- alpha-Ga₂O₃ (R3̄c), +3% uniaxial strain along [1-100]: HSE calculated band gap 4.44 eV; vs measured: unstrained Ga2O3 (α, corundum, R-3c): band gap = 5.1 eV
- chalcopyrite MgGeAs₂: MN12-L calculated band gap 1.35 eV
- Cd₄MgSe₂Te₃ (R3m): HSE calculated band gap 1.14 eV
- Fe6Co4NiPd (C2/m): HSE12s (remark: doubtful: the cell isn't fully relaxed) calculated band gap 0.00 eV
- CdZn₂S₂Te (Imm2), on the lattice of MgZn2S2Te: r²SCAN calculated band gap 1.16 eV
- Ti₂ZnN (titanium zinc nitride) (P6₃/mmc), +2% biaxial strain in the (0001) plane: TM calculated band gap 0.00 eV
- intermetallic W₃Zn₂CdGa₆ (Fmmm): HSE calculated band gap 0.00 eV
- Rb₂InBiBrCl₅ (P1): HSE calculated band gap 2.80 eV